With DFT-r2SCAN, we obtain for PdBaTeO6 in No. 149 (at 600 K) a third-order force as a percentage of the second-order force for classical thermal displacements of 19, a four-phonon scattering as a percentage of all scattering of heat-carrying phonons of 11 and a coherence contribution to lattice thermal conductivity in percent of 6.